Simulation summary

| formula | space group | system | theory | result |
|---|---|---|---|---|
| Zn2CdMg2O5 | R-3m | +0.75% uniaxial strain along [1-100] | PBEsol | min. optical phonon freq. at Γ (imag. as negative) 71.97 1/cm |
| Ag3CuNb8 | I4mm | - | r2SCAN | K_0 163 GPa |